First-principles data

## bare Ru(0001), band of the Ru-O stretch of O bonded to C and Ru (2 modes per cell) at the reacting site after the step W(CO)6 → W(CO)5* + CO*, 1.0 nm² cell
r2SCAN+rVV10 results
remark: such values missed their lab check in r2SCAN+rVV10; the product may have lower forms
min. harmonic freq. in the band: 307 cm⁻¹
maximum harmonic wavenumber among the band's modes: 324 cm⁻¹

## a Si dangling bond (backed by three Si) with Sb in place of the Si near the interface of SiO2 on Si0.75Ge0.25(001) strained to Si, 0.8 Å into the Si0.75Ge0.25 from interface 2
r2SCAN results
remark: one site in one model; shallow levels aren't counted
thermodynamically stable charge state for all Fermi levels in the Si0.75Ge0.25 gap: 0.00 e

## α-cristobalite SiO2(101) with a single-silanol density of 4.9 nm⁻², band of the torsion of OH bonded to Si (one mode per cell) at the reacting site after the step O-SiMe3* + Sn(NMe2)4 → O-Sn(NMe2)3* + SiMe3(NMe2) (earlier: SiMe3(NMe2) binds at O-H and loses NMe2 as HNMe2), supercell cross-section 1.6 nm²
rev-vdW-DF2 results
remark: such values missed their lab check in r2SCAN+rVV10; the product may have lower forms
harmonic normal-mode frequency: 777 cm⁻¹

## NH2/Si-terminated TaSi2(10-12) with an N precoverage of 7.9 nm⁻², cell cross-section 1.53 nm^2
optB88-vdW//rev-vdW-DF2 results
remark: the same calculation in rev-vdW-DF2 missed its lab check on clean surfaces; the surface itself rearranges; the search may have missed a lower arrangement of the layer; may include a further rebuilding of the surface
formation energy referenced to gas-phase NH3 and H2: -1.34 eV
shift in adsorption energy vs. the clean surface (positive if weaker): -0.11 eV

## cubic GaN (gallium nitride) (F-43m), stretched along [111], otherwise unconstrained
RPBE results
true stress σ at a tensile strain of 1%: 3.21 GPa
true stress σ at a tensile strain of 2.5%: 7.84 GPa
true stress σ at a tensile strain of 5%: 14.9 GPa
true stress σ at a tensile strain of 7.5%: 20.8 GPa
true stress σ at a tensile strain of 10%: 24.9 GPa
true stress σ at a tensile strain of 12.5%: 26.2 GPa

## vacant As site near the interface of Al2O3 with As-terminated GaAs(001), 3.6 Å into the GaAs from interface 1, the upper As-terminated (001) face of GaAs against Al2O3, at a site bonded to 4 Ga
HSE06 results
remark: one site in one model; includes a wider rearrangement of the stack; the defect moves or rebonds away from this site; not converged with the cell's size; this method missed its lab check
U_eff (q = 0): -0.26 eV

## adatom-reconstructed clean Si(111)-2×2, reaction GeH3CH3(g) → GeH2CH3* + H* (dissociative adsorption; GeH2CH3 goes to the Si rest atom and H to the Si adatom) at an adatom and the nearest rest atom (bare Si and bare Si), periodic surface cell, 1.54 nm²
r2SCAN+rVV10 results
remark: this method missed its lab check on barriers
forward reaction barrier from the adsorbed state: 0.76 eV
ETS − E(separated reactants): 0.43 eV
reverse barrier: 2.56 eV
overall energy barrier (largest rise from any state to a later one): 0.76 eV

## protonolysis reaction ZrHCl3(g) + H2(g) → ZrH2Cl2(g) + HCl(g)
collision-limit rate theory on CCSD(T)//ωB97X-D3(BJ) results
remark: the same calculation in ωB97M-V missed its lab check on rates; no saddle was found, and the real rate may be far lower
upper bound on log10 k_HPL at 100 °C (k in cm³/molecule/s): -36.4
upper bound on log10 k_HPL at 200 °C (k in cm³/molecule/s): -30.3
upper bound on log10 k_HPL at 300 °C (k in cm³/molecule/s): -26.3
upper bound on log10 k_HPL at 400 °C (k in cm³/molecule/s): -23.5

## monoclinic hafnium oxide, (Ti_Hf–Zr_Hf) defect complex, charge +1, spin 1/2, about C1 symmetry, nucleus: O with 1 Ti at 1.88 Å and 2 Hf at 2.16 to 2.21 Å, 2.59 Å from the atom with the most spin
DD-PBE0 on HSE06 geometries results
¹⁷O Fermi contact term: -14.4 MHz
axial component of the ¹⁷O hyperfine tensor, (A∥ − A_iso)/2: -15.8 MHz
nuclear quadrupole coupling constant of ¹⁷O: -2.05 MHz
net unpaired spin inside the atomic Voronoi polyhedron: 0.095 electrons

## substitutional Sb on the Ti site in amorphous Ru50Ti50, site-averaged
RPBE on r2SCAN geometries results
remark: the same calculation in r2SCAN missed its lab check; a learned potential made the glass; only 1 site gave a value; sites were chosen for an easy hop of the host's atom
vacancy-mechanism activation energy referenced to Ti self-diffusion, ΔEm − Eb with Eb positive for attraction: -0.60 eV

## hydrogenation of the surface acac ligand to Hacac* by H2O2*, leaving OOH*, on Ni(111), Hacac: acetylacetone (enol), acac: acetylacetonate
harmonic transition-state theory on optB88-vdW//rev-vdW-DF2 results
remark: the same calculation in rev-vdW-DF2 missed its lab check on barriers; only an estimate, as no saddle converged; a reactant or product has no intact minimum
log10(kf/s⁻¹) at 200 °C, per site at unit coverages: 8.5
log10(kf/s⁻¹) at 300 °C, per site at unit coverages: 9.0
log10(kf/s⁻¹) at 400 °C, per site at unit coverages: 9.3

## gas-phase dissociative ionization e⁻ + ScCp2(SiH3) → ScCp2 + SiH3⁺ + 2 e⁻
PBE0-D3(BJ)//ωB97X-D3(BJ) results
remark: not checked against measurements
thermochemical reaction threshold ΔE(0 K): 10.64 eV